* hexagonal BN(0001) on a 1L WSe2 substrate: r²SCAN+rVV10 (remark: this method missed its lab check) film k-value (static, out-of-plane) 3.26
* R-3c LaAlO3(10-14), distorted by relaxation, on Fm-3m NiSi2(110): r²SCAN+rVV10 (remark: this method missed its lab check) film k-value (static, out-of-plane) 27.2